Computed values

Compound	Symmetry	Functional	Principal EFG component V_zz at the Fe site [×10²¹ V/m²]	EFG asymmetry (Fe)
Na3Fe2Cl8	No. 12	r2SCAN+U+rVV10	10.6	0.23